{"compound": "ZrV3Si4", "space_group": "Pm", "method": "RPBE", "electronic density of states near the Fermi level (within about 0.2 eV) [states/eV per atom]": 0.800}
{"compound": "Ru2PbSi", "space_group": "P21", "method": "PBE", "electronic density of states near the Fermi level (within about 0.2 eV) [states/eV per atom]": 0.635}
{"compound": "In4AlN2Sb3", "space_group": "R3m", "method": "PBE", "remark": "doubtful", "electronic density of states near the Fermi level (within about 0.2 eV) [states/eV per atom]": 0.217}
{"compound": "L12 Fe3Pt", "space_group": "Pm-3m", "method": "PBEsol", "electronic density of states near the Fermi level (within about 0.2 eV) [states/eV per atom]": 1.154, "electron spin polarization in an energy window around EF [%]": -35.65, "isotropic shear modulus μ (Hill approximation) [GPa]": 62.14, "aggregate Young's modulus Y (VRH) [GPa]": 167.5, "C11 [GPa]": 220.8, "C12 [GPa]": 164.9}
{"compound": "CoPdPt2Ge2Si2", "space_group": "I4mm", "system": "under biaxial strain of +1.5% in the (001) plane", "method": "PBE", "electronic density of states near the Fermi level (within about 0.2 eV) [states/eV per atom]": 0.219}
{"compound": "ZrS2", "space_group": "P-3m1", "system": "keeping the TiS2 lattice", "method": "optB88-vdW", "electronic density of states near the Fermi level (within about 0.2 eV) [states/eV per atom]": 0.078}
{"compound": "ZrVC2", "space_group": "C2/m", "system": "+1.6% uniaxial strain along [100], other dimensions held", "method": "RPBE", "electronic density of states near the Fermi level (within about 0.2 eV) [states/eV per atom]": 0.469}
{"compound": "LaRu3As2", "space_group": "P6/mmm", "system": "+1.6% (0001) biaxial strain, out-of-plane dimension fixed", "method": "PBEsol", "electronic density of states near the Fermi level (within about 0.2 eV) [states/eV per atom]": 0.684, "average in-plane normal stress (+ tensile, − compressive) [GPa]": 5.580}
{"compound": "PtSe", "system": "sheet, on the lattice of PtTe", "method": "r2SCAN+rVV10", "electronic density of states near the Fermi level (within about 0.2 eV) [states/eV per atom]": 0.674}
{"compound": "B2 CoAl", "space_group": "Pm-3m", "method": "PBEsol", "electronic density of states near the Fermi level (within about 0.2 eV) [states/eV per atom]": 0.430, "mean Fermi velocity ⟨vF⟩ [10⁵ m/s]": 2.835, "directionally averaged bare plasma frequency [eV]": 3.970, "product of resistivity and electron mean free path, averaged over directions [10⁻¹⁶ Ω m²]": 17.08}
{"compound": "HgMn3Te4", "space_group": "P-3m1", "method": "r2SCAN+rVV10", "electronic density of states near the Fermi level (within about 0.2 eV) [states/eV per atom]": 0.472, "electron spin polarization in an energy window around EF [%]": 23.72, "largest local magnetic moment (spin contribution) [Bohr magnetons]": 4.031}
{"compound": "TaPtSe4", "space_group": "P2/m", "method": "PBE", "electronic density of states near the Fermi level (within about 0.2 eV) [states/eV per atom]": 0.522}
{"compound": "Sn2Ge3Si3", "space_group": "R3m", "method": "PBE", "electronic density of states near the Fermi level (within about 0.2 eV) [states/eV per atom]": 0.054}
{"compound": "TiNbMo2N4", "space_group": "Cm", "system": "at 3 GPa", "method": "PBEsol", "electronic density of states near the Fermi level (within about 0.2 eV) [states/eV per atom]": 0.442}
{"compound": "rock-salt HfC", "space_group": "Fm-3m", "system": "under biaxial strain of +1.5% in the (110) plane", "method": "PBE+SOC", "electronic density of states near the Fermi level (within about 0.2 eV) [states/eV per atom]": 0.140}
{"compound": "SiSn", "space_group": "Pm", "method": "BLYP", "remark": "doubtful", "electronic density of states near the Fermi level (within about 0.2 eV) [states/eV per atom]": 0.047}
{"compound": "MoReS3Se", "system": "sheet", "method": "PBE", "electronic density of states near the Fermi level (within about 0.2 eV) [states/eV per atom]": 0.469}
{"compound": "IrNi3Ge2Si2", "space_group": "Pm", "system": "+3% (001) biaxial strain, out-of-plane dimension fixed", "method": "r2SCAN+rVV10", "electronic density of states near the Fermi level (within about 0.2 eV) [states/eV per atom]": 0.299}
{"compound": "LaTiSi", "space_group": "I41md", "method": "AM05", "electronic density of states near the Fermi level (within about 0.2 eV) [states/eV per atom]": 1.484}
{"compound": "Ni2HgGe", "space_group": "Fm-3m", "method": "RPBE", "electronic density of states near the Fermi level (within about 0.2 eV) [states/eV per atom]": 0.571, "mean Fermi velocity ⟨vF⟩ [10⁵ m/s]": 5.049}
{"compound": "MnCoAs4", "space_group": "P2/m", "method": "LAK", "electronic density of states near the Fermi level (within about 0.2 eV) [states/eV per atom]": 0.323, "electron spin polarization in an energy window around EF [%]": -50.57, "largest local magnetic moment (spin contribution) [Bohr magnetons]": 2.117}
{"compound": "ZrCS", "space_group": "C2/m", "system": "+2% (001) biaxial strain, out-of-plane dimension fixed", "method": "PBE", "electronic density of states near the Fermi level (within about 0.2 eV) [states/eV per atom]": 0.222, "E(ε) − E(0) [meV per atom]": 8.097, "average in-plane normal stress (+ tensile, − compressive) [GPa]": 4.649}
{"compound": "CsCl-type TiPd", "method": "optB88-vdW", "electronic density of states near the Fermi level (within about 0.2 eV) [states/eV per atom]": 1.576, "mean Fermi velocity ⟨vF⟩ [10⁵ m/s]": 3.490}
{"compound": "Sc4Te3", "space_group": "R-3m", "method": "LDA", "electronic density of states near the Fermi level (within about 0.2 eV) [states/eV per atom]": 0.716}